Computed values

| compound | symmetry | system | functional | remark | r2SCAN final-state (FS) energy of H2O split into neighbouring adsorbates [eV] |
|---|---|---|---|---|---|
| MnNiAs | Pnma, no. 62 | (210) face | DFT-r2SCAN | on (210), next to Mn and Ni | -0.28 |
| antiperovskite Ti3AlN | - | (100) face | DFT-r2SCAN | on the TiAl side of (100), O next to Ti, H to Al and Ti | -1.62 |
| Hf3Co8Ga | R3m, no. 160 | (0001) face | DFT-r2SCAN | on the Ga side of (0001), next to Co and Hf | -1.32 |
| HfTi2N3 | Immm, no. 71 | (103) face | DFT-r2SCAN | on (103), O next to Hf, H to N | -1.18 |
| SrCu2Al3 | P6/mmm, no. 191 | (10-10) face | DFT-r2SCAN | on the SrAl side of (10−10), next to Al and Sr | -2.47 |
| B2 RhIn | - | (210) face | DFT-r2SCAN | on (210), nearest to In and Rh | -0.59 |
| dihafnium nitride (Hf2N) | P4_2/mnm, no. 136 | (111) face | DFT-r2SCAN | on the N side of (111), O next to Hf, H to N | -2.39 |
| MoZn3 | Pm-3m, no. 221 | (111) face | DFT-r2SCAN | on (111), O next to Mo and Zn, H to Mo | -1.29 |